According to PBE, GeSi3O8 in No. 12 (+0.5% biaxial strain parallel to (100)) has a calculated band gap of 3.45 eV.